{"compound": "V₅Al", "space_group": "C2/m, #12", "method": "DFT-PBEsol", "lowest optical phonon frequency at Γ (imaginary shown as negative) [cm⁻¹]": 137.6}
{"compound": "YAgPb", "space_group": "P63/mmc", "method": "DFT-HSE06", "lowest optical phonon frequency at Γ (imaginary shown as negative) [cm⁻¹]": -86.67}
{"compound": "ScInGaAlSe6", "space_group": "R3", "method": "DFT-PBEsol", "lowest optical phonon frequency at Γ (imaginary shown as negative) [cm⁻¹]": 37.58}
{"compound": "C₄HClN₂S₂", "space_group": "P2₁/c, #14", "system": "at 1.5 GPa", "method": "r2SCAN+D3(BJ)", "lowest optical phonon frequency at Γ (imaginary shown as negative) [cm⁻¹]": 38.64}
{"compound": "U₂Nb", "space_group": "P6/mmm, #191", "method": "DFT-PBEsol", "lowest optical phonon frequency at Γ (imaginary shown as negative) [cm⁻¹]": 108.6}
{"compound": "Pb4Rh2Au2CN", "space_group": "I4/mmm", "method": "DFT-HSE06", "lowest optical phonon frequency at Γ (imaginary shown as negative) [cm⁻¹]": -78.02}
{"compound": "MnCo₂PdNi₄", "space_group": "Pmmm, #47", "method": "MACE-MPA-0 (machine-learned potential)", "lowest optical phonon frequency at Γ (imaginary shown as negative) [cm⁻¹]": 122.2}
{"compound": "Fe6IrAl", "space_group": "R-3m", "method": "DFT-PBEsol", "lowest optical phonon frequency at Γ (imaginary shown as negative) [cm⁻¹]": 121.6}
{"compound": "Ti₂IrGe₂", "space_group": "P4/mbm, #127", "method": "MACE-MPA-0 (machine-learned potential)", "lowest optical phonon frequency at Γ (imaginary shown as negative) [cm⁻¹]": 48.01}
{"compound": "Sc₄PdAu₂Ga", "space_group": "R3̄m, #166", "method": "MACE-MPA-0 (machine-learned potential)", "lowest optical phonon frequency at Γ (imaginary shown as negative) [cm⁻¹]": 41.62}
{"compound": "Ru2Mn", "space_group": "P-3m1", "method": "DFT-PBEsol", "remark": "not the ground state", "lowest optical phonon frequency at Γ (imaginary shown as negative) [cm⁻¹]": -74.34}
{"compound": "Co₁₃Fe₃", "space_group": "Amm2, #38", "method": "MEAM (force field)", "lowest optical phonon frequency at Γ (imaginary shown as negative) [cm⁻¹]": 107.3}
{"compound": "Mo₂Co₅NiAl₄", "space_group": "I4/mmm, #139", "method": "DFT-PBEsol", "lowest optical phonon frequency at Γ (imaginary shown as negative) [cm⁻¹]": 141.7}
{"compound": "Fe₂AgGa₃", "space_group": "P4/mmm, #123", "method": "DFT-HSE06", "remark": "doubtful: it relaxed to a cell whose proportions differ from the given one's by over 8%", "lowest optical phonon frequency at Γ (imaginary shown as negative) [cm⁻¹]": 48.08}
{"compound": "Sr₂HfS₄", "space_group": "Pbam, #55", "method": "PET-OMAD-S (machine-learned potential)", "lowest optical phonon frequency at Γ (imaginary shown as negative) [cm⁻¹]": 25.39}
{"compound": "Na₄NiO₄", "space_group": "C2/m, #12", "method": "PET-OMat-S (machine-learned potential)", "lowest optical phonon frequency at Γ (imaginary shown as negative) [cm⁻¹]": 113.2}
{"compound": "ordered AlSe₀.₅S₀.₅", "space_group": "R3m, #160", "method": "rev-vdW-DF2", "lowest optical phonon frequency at Γ (imaginary shown as negative) [cm⁻¹]": 75.21}
{"compound": "Sc₄In₂BN₇", "space_group": "I4mm, #107", "method": "MACE-MPA-0 (machine-learned potential)", "lowest optical phonon frequency at Γ (imaginary shown as negative) [cm⁻¹]": -586.2}
{"compound": "Ca₅PdAu₄", "space_group": "P4/mmm, #123", "method": "PET-OMAD-S (machine-learned potential)", "lowest optical phonon frequency at Γ (imaginary shown as negative) [cm⁻¹]": 32.46}
{"compound": "Ba₂GaNbO₆", "space_group": "P4/mmm, #123", "system": "-0.8% uniaxial strain along [100]", "method": "DFT-PBEsol", "lowest optical phonon frequency at Γ (imaginary shown as negative) [cm⁻¹]": -94.47}
{"compound": "Ca₂USb₂O₁₀", "space_group": "C2/m, #12", "method": "DFT-PBEsol", "lowest optical phonon frequency at Γ (imaginary shown as negative) [cm⁻¹]": -141.3, "ε∞ (isotropic average)": 4.039, "long-wavelength index of refraction (isotropic average)": 2.010}
{"compound": "Mn3Co2Ni7", "space_group": "Pmmm", "method": "PET-OMat-S (machine-learned potential)", "lowest optical phonon frequency at Γ (imaginary shown as negative) [cm⁻¹]": 112.0}
{"compound": "PtAuS₂", "space_group": "P2/m, #10", "method": "MACE-MPA-0 (machine-learned potential)", "lowest optical phonon frequency at Γ (imaginary shown as negative) [cm⁻¹]": 39.85}
{"compound": "Mg₂AgAlTe₄", "space_group": "I4̄2m, #121", "method": "DFT-PBEsol", "lowest optical phonon frequency at Γ (imaginary shown as negative) [cm⁻¹]": 36.60, "ε∞ (isotropic average)": 7.019, "long-wavelength index of refraction (isotropic average)": 2.649}